Simulation summary

formula & space group & system & theory & remark & result \\
\hline
zinc-blende InP & F-43m & Ag on In's site, charge -2, no free-carrier scattering, 1e20 defects/cm³, 300 K, relaxation-time approximation & PBEsol (partly with r²SCAN force constants) + T-matrix and Boltzmann transport & the same calculation in r2SCAN missed its lab check on dopants that give free carriers; the defect's scattering is probably a little low; the change in the bonds probably reaches beyond the atoms calculated & phonon frequency at 50% thermal conductivity accumulation 1.2 THz; phonon MFP at 50% thermal conductivity accumulation 440 nm \\
Hf substituting for one Mo atom 4.0 Å beneath the stepped Mo(321) surface & - & - & rev-vdW-DF2 & - & h_Hf above the clean-surface top atomic plane -3.99 angstrom; Hf offset from the lattice site 0.02 angstrom; shortest Hf–Mo distance 2.76 angstrom; Bader charge on Hf 1.01 e; maximum host-atom displacement 0.09 angstrom \\
α-beryllium oxide & - & phosphorus interstitial (P$_\text{i}$) & G0W0 from r²SCAN + r²SCAN relaxation energies & a lower state may be missing; the guest may have taken a host atom's site; an unsure finite-size correction; the host's gap may be too narrow; not converged with the cell's size; not checked against measurements & (+/3+) transition level above the valence band 4.57 eV; (3-/-) transition level above the valence band 7.82 eV \\
low-density amorphous InGaZnO$_4$ (5.24 g/cm³) containing one interstitial O$_2$ molecule & - & at a site beside a void where it rests at charge 0 as a triplet O2 molecule, with O bonded to no metal, and O bonded to no metal & HSE06 & a learned potential made the glass; not checked against measurements, and a related check on crystals missed; one site in one model; includes a lasting rearrangement of the glass & effective U parameter (correlation energy) 0.36 eV \\
the reaction Co(Me-amd)2* + H* → Co(Me-amd)* + HMe-amd* on Si-terminated CoSi2(111) & - & HMe-amd: N,N'-dimethylacetamidine, Me-amd: N,N'-dimethylacetamidinate & harmonic transition-state theory on RPBE//rev-vdW-DF2 & - & log₁₀(k$_1$/s⁻¹), forward step, per site with θ = 1 for each adsorbed reactant, T = 200 °C 5.5; log₁₀(k$_1$/s⁻¹), forward step, per site with θ = 1 for each adsorbed reactant, T = 300 °C 6.9; log₁₀(k$_1$/s⁻¹), forward step, per site with θ = 1 for each adsorbed reactant, T = 400 °C 7.9; log₁₀(k_−1/s⁻¹), reverse step, per site with θ = 1 for each reacting adsorbate, T = 300 °C -4.7 \\
Cl-transfer step from adsorbed AlCl3 to the Ru(0001) surface, AlCl3* → AlCl2* + Cl* & - & - & RPBE//rev-vdW-DF2 & it probably has a faster way to split; no saddle, as the path falls straight to the products & maximum energy along the proposed reaction path, relative to the adsorbed reactant 0.02 eV; highest energy on the proposed pathway, relative to the vapour-phase reactant -1.14 eV \\
amorphous Al$_2$O$_3$ with 7.2 OH groups/nm² & - & I atom (bonded to Si; accepting an H bond from O) of intact adsorbed SiH2I2, coverage 0.90 per nm² & PBEsol ΔSCF on r²SCAN+rVV10 geometries & its lab check passed, but had no case like this; one small patch, and a learned potential made the glass; the surface is metastable, as it has a lower form; partly dissociated, with a bond stretched by over 18%; a bond of the surface opens & I 3d5/2 core ionization energy (relative to the vacuum level of the surface with no adsorbate, calibrated using one experimental peak) 625.43 eV \\
amorphous InZnO_x (In/Zn = 1/5) & - & O atom (bonded to 1 In and 3 Zn; 3.01 Å from the defect) at an O vacancy holding one H (charge -1; as H on metal; the missing O was bonded to 4 Zn; nearest metals Zn at 1.8 Å, Zn at 1.9 Å, Zn at 2.2 Å, Zn at 2.8 Å and Zn at 3.4 Å) & HSE06 on r²SCAN geometries & such values missed their lab check; a learned potential made the glass; it may ionize in a larger cell; metals trap two of the electrons, and in HSE06 such forms are almost never as stable as charge +1 & NQCC C_Q for ¹⁷O -1.93 MHz \\
Al(CH3)Cl adsorbed on Al/Co-terminated CoAl(110) & - & - & RPBE//rev-vdW-DF2 & the same calculation in rev-vdW-DF2 missed its lab check & E$_f$ (vs. Al(s), CH$_4$(g), HCl(g), H$_2$(g)) -1.46 eV \\
bare (0001) surface of β-Si$_3$N$_4$ & - & etch step *NH2 + *NH → *N + NH3(g) (NH3 forming from NH2 and a neighbouring NH; once the site has reacted with 3 HF), 1.50 nm² cell & r²SCAN+rVV10 & not checked against measurements; the initial surface may have a lower form; the surface is metastable, as it has a lower form & ΔE to the separated products 2.25 eV; ΔE$_{rxn}$ (to adsorbed products) -0.22 eV \\
bare Mo(110) versus amorphous Si$_3$N$_4$ with surface densities of 4.3 nm⁻² NH$_2$ and 4.3 nm⁻² NH & - & initial uptake of MoCl5 after the inhibitor acetylacetone (enol) (100 Pa; a layer with a one-molecule gap in each cell wherever it stays), precursor at 10 Pa & transition-state theory on rev-vdW-DF2//r²SCAN+rVV10 (no better than guessing on published processes) & this method missed its lab check on sticking probabilities; first steps on ideal surfaces, not a film's selectivity; one patch of a glass that a learned potential made; the slab has a lower form; this approach missed its lab check on selectivity; uptake on Mo(110) may be too high; uptake on Si3N4 may be too high & log10 of the ratio of the uptake rate on Mo(110) to that on Si$_3$N$_4$ at 250 °C 0.0; log10 of the ratio of the uptake rate on Mo(110) to that on Si$_3$N$_4$ at 400 °C 0.5 \\
complex between the products VCl$_3$ and HCl of the gas-phase VCl$_4$ + H abstraction reaction & - & triplet & ωB97M-V//ωB97X-D3(BJ) & not checked against measurements & relative enthalpy ΔH at 298 K (isolated reactants taken as zero) -227.5 kJ mol⁻¹ \\